Calculated properties

An O atom (bonded to 2 In and 1 Zn; 3.47 Å from the defect) at an O vacancy (charge +2; the missing O was bonded to 1 In, 1 Ga and 1 Zn; nearest metals In at 2.1 Å, Ga at 2.3 Å, Zn at 2.4 Å, In at 3.0 Å and In at 3.4 Å) in glassy InGaZnO₄ was studied in LAK on r2SCAN geometries (remark: such values missed their lab check; a learned potential made the glass), where its ¹⁷O C_Q equals 3.02 MHz.